We ran r2SCAN+rVV10 on the layered Ruddlesden-Popper perovskite Sr5Ti4O13 ((001) film clamped to the lattice of LaNiO3, space group Ccce) (remark: not checked against measurements) and found that its energy cost of straining the stress-free cell is 283.4 meV per formula unit, its in-plane stress (σxx + σyy)/2 (tensile positive) is -7.5 GPa and its biaxial misfit strain (+ tensile, − compressive) is -2.24 %.